Within r²SCAN, K2Zn(TeO3)2 (space group #166) is found to have a mass density of 4.49 g/cm³ and a cohesion energy of 3.71 eV per atom.
Tl3NbO4 (space group P-3) was studied in r2SCAN+rVV10, where its mass density equals 7.37 g/cm³, its energy relative to the most stable decomposition products equals 30 meV/atom and its cohesion energy equals 4.85 eV per atom.
In experiments on Er3CuSiS7 (P63), the density is 5.785 g/cm³ (hexagonal, calculated from X-ray cell). Er3CuSiS7 (space group P63) was studied in r2SCAN+rVV10, where its mass density equals 5.86 g/cm³ and its energy relative to the most stable decomposition products equals -36 meV/atom.
Within r²SCAN, CsRb2SiF7 (space group P4/mbm) is found to have a mass density of 4.08 g/cm³, an energy relative to the most stable decomposition products of -5 meV/atom and a cohesion energy of 4.51 eV per atom.
Within r²SCAN, PdAl2 (space group Fm-3m) is found to have a mass density of 5.18 g/cm³, an energy relative to the most stable decomposition products of 39 meV/atom, a cohesion energy of 4.39 eV per atom and a DOS(E_F) of 0.37 per eV per atom.
Within optB86b-vdW, Ag2Cu3AuI6 (space group #115) is found to have a mass density of 6.66 g/cm³.
RbCu2VS4 (space group #40) was studied in r2SCAN+rVV10, where its mass density equals 3.67 g/cm³, its energy relative to the most stable decomposition products equals -20 meV/atom and its cohesion energy equals 4.27 eV per atom.
Within r²SCAN, BaMg4Ge2 (space group #136) is found to have a mass density of 3.72 g/cm³, an energy relative to the most stable decomposition products of 51 meV/atom, a cohesion energy of 2.76 eV per atom and a DOS(E_F) of 0.36 per eV per atom.
Experimentally, Zr5Al3 (phase not stated) has a density of 5.392 g/cm³ (X-ray density). Zr5Al3 (space group #193) was studied in r2SCAN+rVV10, where its mass density equals 5.38 g/cm³, its energy relative to the most stable decomposition products equals 66 meV/atom, its cohesion energy equals 5.52 eV per atom and its DOS(E_F) equals 1.10 per eV per atom.
TiCuBe2 (space group #123) was studied in r2SCAN+rVV10, where its mass density equals 4.85 g/cm³, its cohesion energy equals 4.31 eV per atom and its DOS(E_F) equals 0.392 per eV per atom.
CsTlSO4 (space group #164) was studied in r2SCAN+rVV10, where its mass density equals 5.57 g/cm³, its energy relative to the most stable decomposition products equals 39 meV/atom and its cohesion energy equals 4.23 eV per atom.
Within r²SCAN, CaBi2Br2 (space group #164) is found to have a mass density of 5.36 g/cm³, an energy relative to the most stable decomposition products of 33 meV/atom and a cohesion energy of 3.22 eV per atom.